DFT results

LiHgPS4 in #82; r2SCAN+rVV10; shear modulus μ 17 GPa; modulus of elasticity 44 GPa
SrLaAlGeO6 in #216; DFT-r2SCAN; magnetic moment per atom 0.00 μB/atom
NiPtO2 in R-3m, double counting: following, bands: r2scan, kelvin: 600; r2SCAN+DMFT at 600 K; resistivity change with the assumed scattering rate scaled by 0.1 84 %
NbAl4 in #63; DFT-r2SCAN; magnetic moment per atom 0.00 μB/atom
ZnRh2Se4 in #227; DFT-HSE06; calculated E_gap 1.33 eV
BaSe2 (barium diselenide) in #194; DFT-HSE06; smallest HSE06 direct gap between the first and second conduction bands near the band edge (up to 5 eV) 0.48 eV; limited conduction-band DOS effective mass from HSE06 1.82 m_0
Zr3BeB5 in #189; DFT-r2SCAN; average volume per atom 10.7 A^3/atom
Sr3LaO4 in I4/mmm, (105) surface; DFT-r2SCAN; work function Φ 2.78 eV
monoclinic zirconia in #14; DFT-r2SCAN; ρ_calc 5.78 g/cm^3; formation energy with respect to competing phases -364 meV per atom; E_coh 7.53 eV/atom; vs measured: density = 5.73 g/cm³ (monoclinic), cohesive energy = 7.59 eV per atom (atomization enthalpy at 298 K, from measured heats, thermochemical cycle)
HfAsTe in #71; r2SCAN, with independent particles; film extinction coefficient at 365 nm 2.00; refractive index n of the film at 365 nm 3.55
zinc-blende mercury telluride, temperature: 300; Boltzmann equation in r2SCAN+rVV10; r2SCAN BTE mode-averaged phonon linewidth normalized by frequency at room temperature 10.62 %
Ag3Au3Ge10P12 in #5; r2SCAN+rVV10; aa component of the lattice thermal conductivity tensor at room temperature (BTE with r2SCAN force constants) 0.52 W/(m K); κ_ph(300 K) parallel to b from the Peierls–Boltzmann equation at the r²SCAN level 0.58 W/(m K); lattice thermal conductivity along the c axis at room temperature (BTE, r2SCAN) 0.51 W/(m K); phonon mean free path at 50% cumulative lattice thermal conductivity at room temperature (BTE, r2SCAN) 1.2 nm; isotopically pure average lattice thermal conductivity at room temperature (r2SCAN, BTE) 0.54 W/(m K); Γ_4ph/Γ_total of heat-carrying phonons at room temperature (r2SCAN, BTE) 24.8 %
Ga2MoO6 in #136; strained cells' levels (r2SCAN, without spin-orbit coupling); electron DP constant 2.8 eV
TbNiSi2 in #63, (1 3 1) facet, non-spin-polarized; DFT-r2SCAN; surface energy 1.46 J/m^2
HgIBr (mercury(II) bromide iodide) in #36; r2SCAN+rVV10; shear modulus μ 6 GPa; modulus of elasticity 14 GPa
NaMnF3 in Pnma, (101) surface; r2SCAN+U; surface energy 0.56 J/m^2
CuBe7B2 in P4mm; DFT-r2SCAN; formation energy from the elements -0.05 eV/atom
Sc2Si3 in #191; DFT-r2SCAN; middle principal plasma frequency normalised by the highest 1; α_sol (flat surface) 46 %; visible light transmission (VLT) at 10 nm film thickness 22 %; negative of the ratio of the real to the imaginary part of the permittivity at 633 nm 0.00; R at 633 nm 52 %; polarization contrast in reflectance at 633 nm 5 points
Na3BeF5 in #140; DFT-HSE06; calculated E_gap 8.43 eV
PtGeS in #29; an optimally tuned hybrid with spin-orbit coupling; calculated E_gap 1.30 eV
Ti3NbN4 in P63/mmc; DFT-r2SCAN; room-temperature resistivity 51.6 μΩ-cm
Y2Zr3N6 in #12; DFT-r2SCAN; formation energy from the elements -1.83 eV/atom
CaAlO(BO3) in P63; DFT-r2SCAN; formation energy with respect to competing phases 112 meV per atom
LaSmZr2O7 in #74; DFT-r2SCAN; average volume per atom 14.0 A^3/atom